Computed values

Formula; Symmetry; Functional; Result; measured
rock salt TiN; Fm-3m; DFT (PBEsol); "elastic constant C44 169.9 GPa; Poisson's ratio (Hill average) 0.229; longitudinal speed of sound in a polycrystal 10.14 km/s; transverse speed of sound in a polycrystal 6.017 km/s; elastic Debye temperature 943.7 K"; C44 = 170 GPa (cubic), Poisson's ratio = 0.19 (cubic), longitudinal speed of sound = 9.4 km/s (Brillouin scattering), transverse speed of sound = 5.72 km/s (Brillouin scattering), Debye temperature = 636 K (B1, calorimetric, computed per mole of metal atoms only, low-temperature specific heat)
cubic RbPbI3; Pm-3m; DFT (PBE); lowest optical phonon at the zone centre (negative if imaginary) -29.66 cm⁻¹; -